Calculations on Ti6P2O [C2/m] with r²SCAN yield a states at the Fermi level per eV per atom of its element (Ti 3d) of 0.78, a states at the Fermi level per eV per atom of its element (P 3p) of 0.040 and a states at the Fermi level per eV per atom of its element (O 2p) of 0.048.

Calculations on Tb<sub>2</sub>FeSi<sub>2</sub> [No. 12] with r²SCAN yield a states at the Fermi level per eV per atom of its element (Tb 5d) of 0.54, a states at the Fermi level per eV per atom of its element (Fe 3d) of 0.72 and a states at the Fermi level per eV per atom of its element (Si 3p) of 0.13.

Calculations on RhPtCu<sub>2</sub> [No. 12] with r²SCAN yield a states at the Fermi level per eV per atom of its element (Rh 4d) of 1.76, a states at the Fermi level per eV per atom of its element (Pt 5d) of 0.71 and a states at the Fermi level per eV per atom of its element (Cu 3d) of 0.37.

Calculations on Y<sub>3</sub>ZrZn<sub>4</sub> [No. 123] with r²SCAN yield a states at the Fermi level per eV per atom of its element (Y 4d) of 1.26, a states at the Fermi level per eV per atom of its element (Zr 4d) of 0.78 and a states at the Fermi level per eV per atom of its element (Zn 3d) of 0.018.

With r²SCAN, we obtain for Ba2Pd2Sn [Immm] a states at the Fermi level per eV per atom of its element (Ba 5d) of 0.42, a states at the Fermi level per eV per atom of its element (Pd 4d) of 0.25, a states at the Fermi level per eV per atom of its element (Sn 5s) of 0.032 and a states at the Fermi level per eV per atom of its element (Sn 5p) of 0.98.

Calculations on Sc<sub>2</sub>Al<sub>3</sub> [No. 43] with r²SCAN yield a states at the Fermi level per eV per atom of its element (Sc 3d) of 1.19 and a states at the Fermi level per eV per atom of its element (Al 3p) of 0.28.

With r²SCAN, we obtain for Ni<sub>6</sub>GaAl<sub>5</sub> [No. 65] a states at the Fermi level per eV per atom of its element (Ni 3d) of 0.45, a states at the Fermi level per eV per atom of its element (Ga 4s) of 0.046, a states at the Fermi level per eV per atom of its element (Ga 4p) of 0.24 and a states at the Fermi level per eV per atom of its element (Al 3p) of 0.23.

With r²SCAN, we obtain for TiCuGe<sub>2</sub> [No. 129] a states at the Fermi level per eV per atom of its element (Ti 3d) of 1.18, a states at the Fermi level per eV per atom of its element (Cu 3d) of 0.15, a states at the Fermi level per eV per atom of its element (Ge 4s) of 0.021 and a states at the Fermi level per eV per atom of its element (Ge 4p) of 0.25.

With r²SCAN, we obtain for SrP<sub>2</sub> [No. 11] a states at the Fermi level per eV per atom of its element (Sr 4d) of 0.10 and a states at the Fermi level per eV per atom of its element (P 3p) of 0.20.

With r²SCAN, we obtain for Zr<sub>2</sub>Ni<sub>6</sub>Ga [No. 164] a states at the Fermi level per eV per atom of its element (Zr 4d) of 0.60, a states at the Fermi level per eV per atom of its element (Ni 3d) of 0.43, a states at the Fermi level per eV per atom of its element (Ga 4s) of 0.047 and a states at the Fermi level per eV per atom of its element (Ga 4p) of 0.25.

With r²SCAN, we obtain for SrPdCuGa [No. 160] a states at the Fermi level per eV per atom of its element (Sr 4d) of 0.34, a states at the Fermi level per eV per atom of its element (Pd 4d) of 0.22, a states at the Fermi level per eV per atom of its element (Cu 3d) of 0.10, a states at the Fermi level per eV per atom of its element (Ga 4s) of 0.047 and a states at the Fermi level per eV per atom of its element (Ga 4p) of 0.77.

With r²SCAN, we obtain for Au2InSn [Pm] a states at the Fermi level per eV per atom of its element (Au 5d) of 0.075, a states at the Fermi level per eV per atom of its element (In 5s) of 0.11, a states at the Fermi level per eV per atom of its element (In 5p) of 0.31, a states at the Fermi level per eV per atom of its element (Sn 5s) of 0.084 and a states at the Fermi level per eV per atom of its element (Sn 5p) of 0.48.